Formula	Theory	Remark	Formation energy of the defect [eV]
complex of four-coordinated O with neighboring Nb and Si atoms in HfO₂ under Δμ(O) = −3 eV conditions	VASP (PBEsol, Makov-Payne)	Fermi level 2 eV below the conduction edge	1.35